DFT results

Ni$_{8}$N [Fm$\bar{3}$m, no. 225], Fe dopant on a Ni site (13-fold site), 1 in every 32 substituted
functional: DFT (PBEsol)
density of states within about 0.4 eV of the Fermi level: 1.435 states/eV per atom
spin polarisation near the Fermi level: -33.39 %
net spin moment of the cell: 11.71 μB
largest spin moment on one atom: 2.202 μB

Ag$_{3}$Al$_{7}$ [C2/m, no. 12], (110) surface, 11.5 Å thick layer
functional: HSE06 hybrid DFT
density of states within about 0.2 eV of the Fermi level: 0.310 states/eV per atom

RhNi$_{3}$Si$_{2}$ [Pmc2$_{1}$, no. 26]
functional: DFT (PBEsol)
bulk modulus: 229 GPa

InAl$_{4}$N$_{2}$P$_{3}$ [R3m, no. 160]
functional: DFT (PBEsol)
shear modulus (Hill average): 45.21 GPa
Young's modulus (Hill average): 118.3 GPa
elastic constant C11: 163.8 GPa
elastic constant C12: 71.54 GPa
elastic constant C13: 59.24 GPa
elastic constant C33: 221.9 GPa